Q: What does HSE06 ΔSCF on r2SCAN+rVV10 geometries give for a surface O atom (bonded to H and Zr, and to C of the adsorbate; 0.8 Å above the adsorbate-free surface's top heavy atom) beside intact adsorbed butanal on ZrO2(-111) (monoclinic, hydroxylated, bridging OH at 4.5 nm⁻²) (coverage = 0.75/nm2) (remark: its lab check passed, but had no case like this; a bond of the surface opens)?
A: The O 1s BE (vs. E_vac of the adsorbate-free surface, one-point calibration to experiment) is 537.65 eV and the ΔBE(O 1s) vs. the substrate peak is 3.01 eV.

Task: estimate the PBEsol ΔSCF on r2SCAN+rVV10 geometries result for a surface O atom (bonded to Si, and to Y of the adsorbate; 0.3 Å below the adsorbate-free surface's top heavy atom) beside the adsorbed product of the step O-Y(C5H5)2* + O3 → O-Y(C5H5)(C5H5O3)* (earlier: YCp3 binds at O-H and loses Cp as CpH) on α-cristobalite SiO2(101) with 4.9 Q³ silanols/nm² (coverage = 0.61/nm2) (remark: its lab check passed, but had no case like this; the product may have lower forms).
Answer: O 1s BE (vs. E_vac of the adsorbate-free surface, one-point calibration to experiment) 536.16 eV and ΔBE(O 1s) vs. the substrate peak -1.79 eV

Q: What does r2SCAN ΔSCF on r2SCAN+rVV10 geometries give for a surface O atom (bonded to H and 3 Hf; 3.3 Å below the adsorbate-free surface's top heavy atom) beside reacted HBr (split into Br (on Hf) and H (on O)) on a-HfO2 (6.7 F/nm²) (coverage = 0.84/nm2) (remark: its lab check passed, but had no case like this; one small patch, and a learned potential made the glass; the surface is metastable, as it has a lower form; other products may be lower)?
A: The O 1s BE (vs. E_vac of the adsorbate-free surface, one-point calibration to experiment) is 537.99 eV, the ΔBE(O 1s) vs. the substrate peak is 2.36 eV, the initial-state component of the O 1s binding energy shift with respect to the substrate line is 1.36 eV and the final-state relaxation term in BE(O 1s) − BE(substrate O 1s) is 1.00 eV.

Q: What does PBEsol ΔSCF on r2SCAN geometries give for an O atom (bonded to 3 Hf at 2.01 to 2.20 Å; 3.1 Å from the defect's centre; 4.3 Å into the amorphous HfO2 from the electrode's outer plane) at interstitial N (2.2 Å into the amorphous HfO2 from the electrode's outer plane) in a stack of amorphous HfO2 between TiN(001) electrodes (remark: atoms' shifts narrowly missed their lab check; one small model of the interface; the stack has a lower, rebuilt form; includes a wider rearrangement of the stack; the oxide's binding energies are probably too high)?
A: The Fermi-level-referenced O 1s binding energy (calibrated with one measured line) is 530.48 eV.

Q: What does HSE06 ΔSCF on r2SCAN+rVV10 geometries give for an O atom (in OH; bonded to H, and to Si of the surface; donating an H bond to N) of reacted O3 (split into OH (with H from the slab, on Si), O (on Si) and O (on N)) on β-Si3N4(0001) with 6.0 Si-H and 6.0 NH per nm² (coverage = 0.67/nm2) (remark: its lab check passed, but had no case like this; other products may be lower)?
A: The O 1s BE (vs. E_vac of the adsorbate-free surface, one-point calibration to experiment) is 536.50 eV.

Q: What does r2SCAN ΔSCF on r2SCAN+rVV10 geometries give for a surface O atom (bonded to Zn, and to C of the adsorbate; accepting an H bond from O; 0.7 Å above the adsorbate-free surface's top heavy atom) beside reacted HCOOH (split into OH (on Zn) and CHO (on O and Zn)) on hydroxylated wz-ZnO(0001) (5.6 μ-OH nm⁻²) (coverage = 0.92/nm2) (remark: the slab has an unscreened polarization field; the slab's own field lowers the top's lines by roughly 0.2 eV against the substrate's; other products may be lower)?
A: The O 1s BE (vs. E_vac of the adsorbate-free surface, one-point calibration to experiment) is 535.69 eV, the ΔBE(O 1s) vs. the substrate peak is 2.41 eV and the initial-state component of the O 1s binding energy shift with respect to the substrate line is 1.15 eV.

Q: What does HSE06 ΔSCF on r2SCAN+rVV10 geometries give for a surface O atom (bonded to H and 2 Al, and to In of the adsorbate; donating 2 H bonds to O; level with the adsorbate-free surface's top heavy atom; one of 3 alike) beside intact adsorbed InI3 on hydroxylated α-Al2O3(0001), with 15.3 bridging OH per nm² (coverage 0.73 per nm²) (remark: its lab check passed, but had no case like this)?
A: The O 1s BE (vs. E_vac of the adsorbate-free surface, one-point calibration to experiment) is 535.74 eV and the ΔBE(O 1s) vs. the substrate peak is 1.59 eV.

Q: What does LAK ΔSCF on r2SCAN geometries give for an O atom (bonded to 3 Al at 1.75 to 1.94 Å; 2.4 Å from the defect's centre; 3.0 Å into the amorphous Al2O3 from the electrode's outer plane) at an O vacancy (1.2 Å outside the electrode's outer plane) in a stack of Mo(110)/a-Al2O3/Mo(110) (+6.2 O/nm²) (remark: atoms' shifts narrowly missed their lab check; one small model of the interface; the stack has a lower, rebuilt form; the oxide's binding energies are probably too high)?
A: The Fermi-level-referenced O 1s binding energy (calibrated with one measured line) is 531.28 eV.

Task: estimate the HSE06 ΔSCF on r2SCAN+rVV10 geometries result for an O atom (bonded to Ru, and to Si of the surface; one of 2 alike) of intact adsorbed RuO4 on Si0.5Ge0.5(100)-2×1 with 1 ML of Cl (one on every dimer atom) (coverage = 0.82/nm2) (remark: its lab check passed, but had no case like this; one random arrangement of the alloy; at best metastable, as a reacted form is lower; a bond of the surface opens; less sure, as electrons probably drifted into a level that the hole pulls down).
Answer: O 1s BE (vs. E_vac of the adsorbate-free surface, one-point calibration to experiment) 536.60 eV

Task: estimate the r2SCAN ΔSCF on r2SCAN+rVV10 geometries result for an O atom (bonded to C, and to Pt of the surface) of intact adsorbed acetic acid on bare Pt(111) surface (coverage = 0.94/nm2).
Answer: O 1s BE (vs. EF, one-point calibration to experiment) 531.84 eV

Task: estimate the PBEsol ΔSCF on r2SCAN+rVV10 geometries result for a surface O atom (bonded to H and Sn, and to In of the adsorbate; 0.1 Å above the adsorbate-free surface's top heavy atom; one of 2 alike) beside the adsorbed product of the step O-H* + O-InMe2* → (O)2InMe* + CH4 (earlier: InMe3 binds at O-H and loses Me as CH4) on hydroxylated rutile SnO2(110), with 4.7 terminal OH and 4.7 bridging OH per nm² (coverage 0.78 per nm²) (remark: its lab check passed, but had no case like this; the product may have lower forms).
Answer: O 1s BE (vs. E_vac of the adsorbate-free surface, one-point calibration to experiment) 537.06 eV and ΔBE(O 1s) vs. the substrate peak 1.12 eV

Task: estimate the PBEsol ΔSCF on r2SCAN+rVV10 geometries result for an O atom (bonded to H and C, and to La of the surface; donating an H bond to O) of intact adsorbed MeOH on adsorbate-free hexagonal La2O3(0001) (coverage = 0.83/nm2) (remark: its lab check passed, but had no case like this; at best metastable, as a reacted form is lower; a little less sure, as it converged slowly).
Answer: O 1s BE (vs. E_vac of the adsorbate-free surface, one-point calibration to experiment) 537.10 eV

Task: estimate the PBEsol ΔSCF on r2SCAN+rVV10 geometries result for a surface O atom (bonded to Al, and to Ti of the adsorbate; level with the adsorbate-free surface's top heavy atom) beside the adsorbed product of the step O-H* + Ti(NMe2)4 → O-Ti(NMe2)3* + HNMe2 on AlN(10-10) surface with every topmost Al capped by one OH and every topmost N by one H (coverage = 1.08/nm2) (remark: its lab check passed, but had no case like this; the surface is metastable, as it has a lower form; the product may have lower forms).
Answer: O 1s BE (vs. E_vac of the adsorbate-free surface, one-point calibration to experiment) 535.01 eV

Task: estimate the r2SCAN ΔSCF on r2SCAN+rVV10 geometries result for an O atom (bonded to C and Al, and to Al of the surface) of intact adsorbed AlMe2(OiPr) on bare Al(111) surface (coverage = 0.91/nm2) (remark: its lab check passed, but had no case like this).
Answer: O 1s BE (vs. EF, one-point calibration to experiment) 532.20 eV

Q: What does PBEsol ΔSCF on r2SCAN+rVV10 geometries give for a surface O atom (bonded to H and Ti, and to Mo of the adsorbate; 0.4 Å above the adsorbate-free surface's top heavy atom) beside the adsorbed product of the step O-H* + MoO2Cl2 → O-MoO2Cl* + HCl on TiO2(001) (anatase, hydroxylated, terminal OH at 4.7 nm⁻²) (coverage = 0.78/nm2) (remark: its lab check passed, but had no case like this; the real surface's full reconstruction is left out; the product may have lower forms)?
A: The O 1s BE (vs. E_vac of the adsorbate-free surface, one-point calibration to experiment) is 537.48 eV and the ΔBE(O 1s) vs. the substrate peak is 1.79 eV.

Task: estimate the PBEsol ΔSCF on r2SCAN+rVV10 geometries result for an O atom (bonded to H and C; donating an H bond to O) of intact adsorbed acetic acid on bare Cu2O(111) (coverage 0.81 per nm²) (remark: its lab check passed, but had no case like this; another termination may be more stable; the surface is metastable, as it has a lower form; includes a rearrangement of the slab; less sure, as electrons probably drifted into a level that the hole pulls down).
Answer: O 1s BE (vs. E_vac of the adsorbate-free surface, one-point calibration to experiment) 538.54 eV and ΔBE(O 1s) vs. the substrate peak 2.53 eV

Task: estimate the HSE06 ΔSCF on r2SCAN+rVV10 geometries result for an O atom (bonded to C and Si; one of 2 alike) of intact adsorbed Si(OEt)4 on bare, unpassivated (110) GaAs (coverage = 0.74/nm2) (remark: its lab check passed, but had no case like this).
Answer: O 1s BE (vs. E_vac of the adsorbate-free surface, one-point calibration to experiment) 537.81 eV

Task: estimate the HSE06 ΔSCF on r2SCAN+rVV10 geometries result for an O atom (in C5H7O2; bonded to C, and to Si of the surface; one of 2 alike) of reacted acetylacetone (enol) (split into C5H7O2 (on Si) and H (on Si)) on unpassivated Si(111) surface in the 2×2 adatom–rest-atom structure (coverage = 0.65/nm2) (remark: the real surface's full reconstruction is left out; other products may be lower; less sure, as electrons probably drifted into a level that the hole pulls down).
Answer: O 1s BE (vs. E_vac of the adsorbate-free surface, one-point calibration to experiment) 537.72 eV

Q: What does HSE06 ΔSCF on r2SCAN+rVV10 geometries give for an O atom (bonded to C, and to C of the surface) of intact adsorbed acetic acid on (2×1)-reconstructed bare diamond(100) surface with unbuckled dimers (coverage = 0.99/nm2) (remark: a lower magnetic state wasn't used; at best metastable, as a reacted form is lower)?
A: The O 1s BE (vs. E_vac of the adsorbate-free surface, one-point calibration to experiment) is 537.22 eV.

Q: What does PBEsol ΔSCF on r2SCAN+rVV10 geometries give for an O atom (bonded to C, and to 3 Mo of the surface) of intact adsorbed 2,2,6,6-tetramethyl-3,5-heptanedione (enol) on bare Mo(110) surface (coverage = 0.65/nm2) (remark: its lab check passed, but had no case like this)?
A: The O 1s BE (vs. EF, one-point calibration to experiment) is 531.76 eV.

Q: What does r2SCAN ΔSCF on r2SCAN+rVV10 geometries give for a surface O atom (bonded to 2 H and Ta; donating an H bond to O; 2.1 Å below the adsorbate-free surface's top heavy atom) beside reacted acetic acid (split into C2H3O2 (on Ta) and H (on O)) on a-Ta2O5 functionalized with OH at 4.7 groups/nm² (coverage = 0.79/nm2) (remark: its lab check passed, but had no case like this; one small patch, and a learned potential made the glass; the surface is metastable, as it has a lower form; other products may be lower)?
A: The O 1s BE (vs. E_vac of the adsorbate-free surface, one-point calibration to experiment) is 538.08 eV, the ΔBE(O 1s) vs. the substrate peak is 2.84 eV, the initial-state component of the O 1s binding energy shift with respect to the substrate line is 0.97 eV and the final-state relaxation term in BE(O 1s) − BE(substrate O 1s) is 1.87 eV.

Task: estimate the PBEsol ΔSCF on r2SCAN+rVV10 geometries result for an O atom (bonded to H and C, and to W of the surface) of intact adsorbed CF3COOH on bare W(110) surface (coverage = 0.88/nm2) (remark: its lab check passed, but had no case like this).
Answer: O 1s BE (vs. EF, one-point calibration to experiment) 533.59 eV

Q: What does PBEsol ΔSCF on r2SCAN+rVV10 geometries give for a surface O atom (bonded to H and 3 In; 0.9 Å below the adsorbate-free surface's top heavy atom) beside reacted HBr (split into Br (on In) and H (on O)) on hydroxylated bixbyite In2O3(111), with 3.4 bridging OH per nm² (coverage 0.56 per nm²) (remark: its lab check passed, but had no case like this; other products may be lower)?
A: The O 1s BE (vs. E_vac of the adsorbate-free surface, one-point calibration to experiment) is 536.24 eV and the ΔBE(O 1s) vs. the substrate peak is 2.18 eV.

Task: estimate the PBEsol ΔSCF on r2SCAN+rVV10 geometries result for an O atom (in C4H13N2OTi; bonded to H and Ti; donating an H bond to O) of the adsorbed product of the step O-Ti(NMe2)3* + H2O → O-Ti(NMe2)2(OH)* + HNMe2 (earlier: Ti(NMe2)4 binds at O-H and loses NMe2 as HNMe2) on a-InGaZnO4 functionalized with OH at 6.9 groups/nm² (coverage = 0.86/nm2) (remark: its lab check passed, but had no case like this; one small patch, and a learned potential made the glass; the surface is metastable, as it has a lower form; the product may have lower forms).
Answer: O 1s BE (vs. E_vac of the adsorbate-free surface, one-point calibration to experiment) 535.43 eV and ΔBE(O 1s) vs. the substrate peak 0.79 eV